DFT results

compound, symmetry, case, functional, average volume per atom [A^3/atom]
Hf2BiNaO6, Imm2, -, r2SCAN+D3(BJ)-ATM, 13.1
In3Ga3As2Sb4, P3m1, -, optB86b-vdW, 30.3
Au2ScYGe2, P3m1, -0.8% biaxial strain in the (0001) plane, PBEsol, 19.1
Al4Ga3ZnLa2, P-4m2, -, HISS, 20.2
SnIn4GeS2, I-4, -, OFR2, 28.9
PbGeSi3, R3m, -, HSEsol, 23.6
Ga2ZnSc, R-3m, -, MS-PBEl, 17.9
SnInNiPd, F-43m, -, rev-vdW-DF2, 17.0
Ga3InAsSb3, R3m, -4.5% biaxial strain in the (0001) plane, LDA, 26.1
Li2HgSiSe4, I-4, -, PET-MAD-S 1.6 (machine-learned potential), 24.5
Ir4As4TeSe3, R3, -, r2SCAN, 18.3
MgLaCu2, Fm-3m, +3.6% biaxial strain in the (111) plane, optB88-vdW, 20.5
VTi4, I4/m, -, HSE06, 16.5
Sn3NbS8, P-3m1, -, HSE06+D3(BJ), 21.3
AlSc2RhS6, R-3, -, r2SCAN, 18.9
B2NP, Pmc21, +1.2% biaxial strain in the (001) plane, LDA, 8.6